First-principles data

We ran r2SCAN-D4/SMD//B3LYP-D4 on the aqueous cleavage of the Si-C bond of Si(OH)3-CH=CH2 (a cluster model of a low-k film, as made or after a plasma) by OH⁻ (3 further explicit waters, etchant at 1 mol/L, associative path) (remark: this method missed its lab check; the change with temperature is unreliable; B3LYP-D4 and ωB97M-V disagree, so the saddle may be misplaced) and found that its log10 of the per-bond transition state theory rate in s⁻¹ at 80 °C in 1 M etchant is -4.1.
When Ga–As bond oxidation in Ga(OH)₂(H₂O)-AsH₂ (GaAs cluster model) by aqueous H₂O₂ (4 further explicit waters, etchant at 1 mol/L, multistep oxidation) is calculated with PBE0-D3(BJ)/SMD//B3LYP-D4 (remark: this method missed its lab check; the change with temperature is unreliable; the metal has fewer neighbors than in many solids, so may react far more easily than its film; the metal may hold too few waters; ωB97M-V's barriers on metals are below measured ones), the log10 of the per-bond transition state theory rate in s⁻¹ at 80 °C in 1 M etchant is -0.4.
We ran LC-ωPBE-D3(BJ)/SMD//B3LYP-D4 on the aqueous cleavage of the Ge-O bond of Ge(OH)3-OH by H2O2 (keeping its O-O bond) (3 further explicit waters, etchant at 1 mol/L, associative path) (remark: this method missed its lab check; the change with temperature is unreliable) and found that its log10 of the per-bond transition state theory rate in s⁻¹ at 80 °C in 1 M etchant is 0.9.
When the acid hydrolysis of the Si–Cl bond in SiH(SiH₃)₂–Cl (a cluster model of halogen-etched silicon) by H₃O⁺ in aqueous solution (3 further explicit waters, etchant at 1 mol/L, direct path with no adduct) is calculated with PBE0-D3(BJ)/SMD//B3LYP-D4 (remark: this method missed its lab check; the change with temperature is unreliable; probably too high, as the hydronium must stay beside the bond), the log10 of the per-bond transition state theory rate in s⁻¹ at 80 °C in 1 M etchant is -4.7 and the log10 of the per-bond transition state theory rate in s⁻¹ at 160 °C in 1 M etchant is -3.3.